| crystal | space group | case | functional | average displacement of first-nearest-neighbor atoms away from the defect site [Å] | maximum atomic displacement in the host lattice [Å] |
|---|---|---|---|---|---|
| dicalcium germanide | Fm-3m | neutral Ge monovacancy, calculated in a cell of 48 atoms | r2SCAN meta-GGA | 0.123 | 0.123 |
| ordered MgS0.5Te0.5 | P3m1 | neutral S monovacancy, calculated in a cell of 36 atoms | r2SCAN meta-GGA | -0.093 | 0.492 |
| InGaO3 | Cm | neutral Ga monovacancy (4-fold site), calculated in a cell of 30 atoms | GGA-PBEsol | 0.387 | 0.720 |
| In3GaAs2Sb2 | R3m | neutral In vacancy (next to 3 As and 1 Sb), 32-atom cell | GGA-PBE | -0.321 | 0.570 |
| manganese diboride | P6/mmm | neutral B monovacancy, calculated in a cell of 24 atoms | GGA-PBEsol | -0.057 | 0.057 |
| Ga2NAs | Cm | neutral N vacancy (site 1 of 4), 32-atom cell | r2SCAN meta-GGA | 0.103 | 0.786 |
| YGa3 | P6_3/mmc | neutral Ga monovacancy, calculated in a cell of 24 atoms | GGA-PBEsol | -0.028 | 0.094 |
| TiNbSi4 | Amm2 | neutral Nb monovacancy, calculated in a cell of 30 atoms | GGA-PBEsol | -0.121 | 0.208 |
| ordered Cd0.5Zn0.5O | P-4m2 | neutral Zn-on-Cd antisite, calculated in a cell of 32 atoms | DFT-LDA | -0.184 | 0.184 |
| TiZr2N3 | P-3m1 | neutral Zr monovacancy, calculated in a cell of 24 atoms | GGA-PBE | 0.075 | 0.126 |
| monoclinic NbTe2 | C2/m | neutral Te vacancy (site 3 of 3), 27-atom cell | GGA-PBEsol | 0.012 | 0.154 |
| ordered Sn0.5Ge0.5 | Fmmm | neutral Sn monovacancy, 36-atom supercell at +3% (001) epitaxial strain | GGA-PBE | -0.028 | 0.361 |
| NbReSi | P31m | neutral Si monovacancy (9-fold site), calculated in a cell of 27 atoms | GGA-PBE | -0.063 | 0.107 |
| ordered Mo0.5W0.5Si2 | Cmmm | neutral Si monovacancy (next to 3 Mo, 5 Si and 2 W), calculated in a cell of 36 atoms | GGA-PBEsol | -0.029 | 0.162 |
| ordered Ni3Ge0.5Si0.5 | P4/mmm | neutral Ni monovacancy (next to 8 Ni and 4 Si), calculated in a cell of 32 atoms | GGA-PBEsol | -0.037 | 0.058 |
| Al3Ta3N8 | Pm | neutral N monovacancy (site 8 of 8), calculated in a cell of 42 atoms | GGA-PBEsol | 0.023 | 0.254 |
| NbFeSb | F-43m | neutral Fe vacancy, 24-atom cell | r2SCAN meta-GGA | -0.052 | 0.108 |
| ordered Cd0.8Zn0.2Te | Cm | neutral Te monovacancy (site 2 of 5), calculated in a cell of 30 atoms | r2SCAN meta-GGA | -0.419 | 0.823 |
| Sn2GeSiO8 | Cmmm | neutral Sn vacancy, 24-atom cell | GGA-PBE | 0.129 | 0.379 |
| TaWMo | I4mm | neutral Mo-on-W antisite, calculated in a cell of 27 atoms | r2SCAN meta-GGA | -0.003 | 0.005 |
| Ti8C5 | R-3m | neutral C vacancy (site 3 of 3), 26-atom cell | GGA-PBEsol | 0.058 | 0.068 |
| NbSSe | P-6m2 | neutral Nb monovacancy (next to 6 S), calculated in a cell of 24 atoms | PBE+D3(BJ) | 0.030 | 0.080 |
| Ni2AuSn | Fm-3m | neutral Ni-on-Sn antisite, calculated in a cell of 32 atoms | GGA-PBEsol | -0.033 | 0.081 |
| LiCu2P2 | I4/mmm | neutral P-on-Li antisite, calculated in a cell of 25 atoms | GGA-PBE | 0.027 | 0.401 |
| wurtzite boron phosphide | - | neutral B monovacancy, calculated in a cell of 36 atoms | GGA-PBE | 0.019 | 0.035 |
| CoNi3 | I4/mmm | neutral Ni-on-Co antisite, 32-atom cell | GGA-PBEsol | 0.006 | 0.009 |
| zinc-blende indium arsenide | F-43m | neutral In monovacancy, calculated in a cell of 32 atoms | GGA-PBE | -0.353 | 0.353 |
| ZrO2 | Pbcn | neutral O vacancy, 24-atom cell | GGA-PBE | 0.014 | 0.083 |
| Pb3ZrTi2O9 | Pm | neutral Pb monovacancy (6-fold site), calculated in a cell of 30 atoms | GGA-PBEsol | 0.253 | 0.661 |
| Hf2CS | R-3m | neutral Hf-on-S antisite, 28-atom cell | GGA-PBE | 0.036 | 0.266 |
| α-GeTe | R3m | neutral Te vacancy, under +1.6% of biaxial strain in the (0001) plane, 32-atom cell | GGA-PBEsol | -0.216 | 0.750 |
| Pd3Cu | I4/mmm | neutral Pd vacancy (site 1 of 2), 32-atom cell | GGA-PBEsol | -0.042 | 0.083 |